With r2SCAN meta-GGA, we obtain for Ag₂Y (Fd3̄m) a bulk modulus B of 81 GPa.
With MACE-MPA-0+D3(BJ) (machine-learned potential), we obtain for ordered W₀.₅Mo₀.₅S₁.₇₅Se₀.₂₅ (Cm) a bulk modulus B of 71 GPa.
With DFT-LDA, we obtain for Mg₃SeTe₂ (P3m1) a bulk modulus B of 42 GPa.
In experiments on GaAs (F-43m), the bulk modulus is 75.5 GPa (300 K, adiabatic). Calculations on B1 GaAs with DFT (PBEsol) yield a bulk modulus B of 81 GPa.
Calculations on Al7PAs6 (R3) with PET-MAD-S 1.6 (machine-learned potential) yield a bulk modulus B of 70 GPa.
Experimentally, Nb (Im-3m) has a bulk modulus of 168 GPa (adiabatic). Calculations on bcc Nb with DFT-LDA yield a bulk modulus B of 198 GPa.
Experiment gives PbSe (Fm-3m) a bulk modulus of 54 GPa (cubic, from single-crystal elastic constants). With PET-OMat-S (machine-learned potential), we obtain for rocksalt PbSe (Fm3̄m) a bulk modulus B of 43 GPa.
Measurements on AlP (F-43m) find a bulk modulus of 95 GPa. With SevenNet-l3i5 (machine-learned potential), we obtain for AlP (P6̄m2) a bulk modulus B of 116 GPa.